First-principles data

reaction Hf(N(CH3)2)4(NH)* + H* → Hf(N(CH3)2)3(NH)* + HN(CH3)2* on Hf/N-terminated HfN(100) by RPBE//rev-vdW-DF2 (remark: this method puts whole depositions too far uphill) → reaction energy with each species adsorbed separately -0.20 eV
diamond(100)-(2×1), with one H on each dimer atom, etch step (*C)2(*CH)CH + F2(g) → (*C)(*CH)CHF + *CF (F2 breaking the C-C back bond), 1.01 nm² cell by r2SCAN+rVV10 (remark: not checked against measurements; other bonds change too) → E(product) − E(separated reactants) 0.49 eV
amorphous-phase Y₂Si₂O₇, reaction Si-O + NH3 → Si-NH2 + H-O of one molecule with one Si-O bond, for one 1.61 Å Si–O bond chosen for a low-energy transition state, attacked Si bonded to 4 O, leaving O bonded to 1 Si and 2 Y at 120° and 130° to that bond by r2SCAN+rVV10 (remark: this method missed its lab check on reaction energies; a learned potential made the glass; other bonds change too; the search is unsure in glasses with a metal; the attacked bond doesn't fully break) → energy of the product minus that of the free molecule plus the empty glass 0.33 eV
the reaction MoCl5* + SiI3* → MoCl4* + SiClI3* on Si-terminated hexagonal MoSi2(10-11) by r2SCAN+rVV10//rev-vdW-DF2 (remark: this method puts whole depositions too far uphill; the surface itself rearranges; an adsorbate has partly split) → reaction energy with each species adsorbed separately 1.07 eV
clean (110) face of SnO₂ in the tetragonal rutile structure, etch step *OH + *OH → *O + H2O(g) (H2O forming from OH and a neighbouring OH; once the site has reacted with 2 HF), 1.29 nm² surface cell by rev-vdW-DF2//r2SCAN+rVV10 (remark: not checked against measurements; other bonds change too; sensitive to the slab's thickness; the initial surface may have a lower form) → reaction energy (to the separated products, at the best site found) 1.96 eV
reaction HF* → F* + H* on Al/Cu-terminated θ-CuAl2(101) by r2SCAN+rVV10//rev-vdW-DF2 (remark: not checked against measurements) → reaction energy with each species adsorbed separately -1.84 eV
amorphous-phase Hf₂Si₂O₅N₂, reaction Si-N + HCl → Si-Cl + H-N of one molecule with one Si-N bond, one representative scissile bond of 1.7 Å making angles of 122° and 123° at N, first shells: 2 O and 2 N around the attacked Si, 3 Si around the leaving N by r2SCAN+rVV10 (remark: this method missed its lab check on reaction energies; a learned potential made the glass; other bonds change too; the search is unsure in glasses with a metal; the molecule splits at another bond first) → energy of the product minus that of the free molecule plus the empty glass 2.77 eV
bare AlN(0001)-2×2 surface with Al adatoms, reaction AlCl3(g) → AlCl2* + Cl* (dissociative adsorption; AlCl2 goes to the Al adatom and Cl to the Al rest atom) at an adatom and the nearest rest atom (bare Al and bare Al), 1.00 nm² surface cell by HSE06-D3(BJ)//r2SCAN+rVV10 (remark: not checked against measurements; one fragment hasn't reached its own site; other bonds change too) → energy of the product relative to the separated reactants -3.76 eV
the reaction HCOOH* + Cl* → HCOO* + HCl* on Ru(0001) precovered with 5.9 Cl per nm², 1.02 nm² cell by RPBE//rev-vdW-DF2 (remark: not checked against measurements) → reaction energy with each species adsorbed separately 0.43 eV
hydrogen-terminated silicon (111) with one Si-H bond per top-layer atom, etch step (*Si)3SiH + OH(g) → (*Si)3Si• + H2O(g) (OH• taking H), 1.15 nm² surface cell by HSE06-D3(BJ)//r2SCAN+rVV10 (remark: not checked against measurements) → relative energy of the separated products (separated reactants = 0) -1.82 eV, E(adsorbed products) − E(separated reactants) -1.98 eV, desorption energy E_des of the volatile product 0.15 eV
otherwise clean GaAs(110), strained by −1.5% in its plane, reaction CH3* + H* → CH4(g) (recombinative desorption) at two bonded surface atoms (Ga-CH3 and As-H), 1.31 nm² cell by RPBE//r2SCAN+rVV10 (remark: not checked against measurements) → ΔE_rxn (separated products) -0.74 eV, ΔE_rxn (adsorbed products, before desorption) -0.59 eV, desorption energy E_des (gaseous product) -0.15 eV
amorphous-phase Y₂O₃, reaction Y-O + HCl → Y-Cl + H-O of one molecule with one Y-O bond, at one representative 2.22 Å Y–O bond, attacked Y coordinated by 6 O, leaving O by 4 Y at 104°, 106° and 135° to that bond by PBE0-D3(BJ) on r2SCAN+rVV10 geometries (remark: the same calculation in r2SCAN+rVV10 missed its lab check on reaction energies; a learned potential made the glass; other bonds change too; the search is unsure in glasses with a metal; the molecule falls apart with no barrier; the attacked bond doesn't fully break; counted from a lower form of the glass) → energy of the product minus that of the free molecule plus the empty glass -0.73 eV
N₂H₄* → 2 NH₂* over rhodium(211) bearing 1.7 (EtCp) per nm², surface cell area 1.78 nm² by rev-vdW-DF2 (remark: not checked against measurements) → reaction energy with each species adsorbed separately -2.24 eV
(0001) surface of α-Al₂O₃, hydroxylated with 15.3 bridging OH per nm², reaction O-H* + O-Si(OH)3* → (O)2Si(OH)2* + H2O (condensation; following O-H* + SiCl4 → O-SiCl3* + HCl and then O-SiCl3* + H2O → O-SiCl2(OH)* + HCl and then O-SiCl2(OH)* + H2O → O-SiCl(OH)2* + HCl and then O-SiCl(OH)2* + H2O → O-Si(OH)3* + HCl; the grafted Si is bonded to one O of the surface), 1.37 nm² supercell by RPBE//r2SCAN+rVV10 (remark: not checked against measurements) → reaction energy to the separated products 0.66 eV, reaction energy to the infinitely separated products, at the most favorable site found 0.42 eV, reaction energy with the products still adsorbed 0.41 eV, desorption energy of the gaseous byproduct 0.25 eV
hydrogen-free silicon oxycarbide glass with 9 atomic percent carbon (simulated as Si₄₂C₁₀O₆₄), reaction Si-C + HBr → Si-Br + H-C of one molecule with one Si-C bond, Si–C site (1.97 Å, chosen for a low product energy): attacked Si bonded to 3 O, 1 C, leaving C to 4 Si, angles 100°, 110°, 111° relative to the bond by r2SCAN+rVV10 (remark: this method missed its lab check on reaction energies; the glass is a bond-switching model) → energy of the product minus that of the free molecule plus the empty glass -2.32 eV
the reaction Al(CH3)3* + CuCl* → Al(CH3)3Cl* + Cu* on Al/Cu-terminated η2-CuAl(001) (axes b < c < a) by RPBE//rev-vdW-DF2 (remark: this method puts whole depositions too far uphill) → reaction energy with each species adsorbed separately 0.33 eV
amorphous Si₄₆N₃₂C₂₆H₂₈ (SiCN:H, [H] = 21 at.%), reaction Si-C + H2 → Si-H + H-C of one molecule with one Si-C bond, mean value for 3 representative bonds by r2SCAN+rVV10 (remark: this method missed its lab check on reaction energies; the glass is a bond-switching model; this glass's gap and easiest reactions may be those of defects) → energy of the product minus that of the free molecule plus the empty glass 1.61 eV
otherwise clean Ge(111)-2×2 with adatoms, reaction I* + H* → HI(g) (recombinative desorption) at an adatom and the nearest rest atom (Ge-I and Ge-H), 1.66 nm² cell by HSE06-D3(BJ)//r2SCAN+rVV10 (remark: not checked against measurements) → ΔE_rxn (separated products) 1.86 eV
bare Cu2O(111), etch step Cl2(g) → 2 Cl (each on 1 Cu), with the surface's Cu-Cu formed, and Cu-Cu and Cu-Cu parted (Cl2 breaking its Cl-Cl bond), 1.24 nm² cell by HSE06-D3(BJ)//r2SCAN+rVV10 (remark: not checked against measurements; its electronic state is in doubt; the surface is metastable, as it has a lower form) → E(product) − E(separated reactants) -3.54 eV
the reaction SiBr(CH3)3* → SiBr(CH3)2* + CH3* on W(110) by optB88-vdW//rev-vdW-DF2 (remark: not checked against measurements) → reaction energy with each species adsorbed separately 1.02 eV
hydroxylated anatase TiO2(001), with 4.7 terminal OH per nm², reaction O-Ti(NMe2)3* → O-Ti(NMe2)(NMeCH2)* + HNMe2 (hydrogen transfer between ligands; following O-H* + Ti(NMe2)4 → O-Ti(NMe2)3* + HNMe2; the grafted Ti is bonded to one O of the surface), 1.28 nm² cell by RPBE//r2SCAN+rVV10 (remark: not checked against measurements; the starting surface has a lower form) → ΔE_rxn (separated products) 1.48 eV, reaction energy to separated products at the most favourable site found 1.16 eV, ΔE_rxn (adsorbed products, before desorption) 0.95 eV, desorption energy E_des (gaseous product) 0.53 eV
decomposition of adsorbed Mo(NH₃)(CO)₅ to adsorbed Mo(CO)₅ and NH₃ over the Mo/N-terminated (001) surface of β-Mo₂N by optB88-vdW//rev-vdW-DF2 (remark: this method puts whole depositions too far uphill; the program warned about an electronic state) → reaction energy with each species adsorbed separately -0.83 eV
surface step Al(CH₃)₃Cl* + ZrCl₃* → Al(CH₃)₂Cl* + Zr(CH₃)Cl₃* at the Al-terminated (110) facet of D0_23-type ZrAl₃ by optB88-vdW//rev-vdW-DF2 (remark: this method puts whole depositions too far uphill) → reaction energy with each species adsorbed separately -1.04 eV
α-cristobalite SiO2(101) with 4.9 single silanols per nm², reaction O-H* + BCl3 + NMe3 → O-BCl2* + NMe3·HCl (first ligand exchange), 1.63 nm² cell by HSE06-D3(BJ)//r2SCAN+rVV10 with a CCSD(T) cluster correction (remark: not checked against measurements; other bonds change too) → ΔE from infinitely separated reactants to infinitely separated products -1.33 eV, ΔE_rxn from separated reactants to products still adsorbed on the surface -2.67 eV, desorption energy of the gaseous byproduct 1.34 eV